DFT results

When Tl2Cu6Se3S (space group Cm) is calculated with PET-OMat-S (machine-learned potential), the Γ-point frequency of the computational cell's topmost phonon branch is 280.9 cm-1.